We ran HSE06 ΔSCF on r2SCAN+rVV10 geometries on a C atom (in a molecule with no bond to the surface; bonded to 3 H and C) of intact adsorbed EtOH on α-cristobalite SiO2(101) with 4.9 single silanols per nm² (coverage 0.61 per nm²) (remark: its lab check passed, but had no case like this) and found that its C 1s core-electron binding energy (CEBE) from the adsorbate-free substrate's vacuum level on a scale anchored to one measured line is 290.92 eV.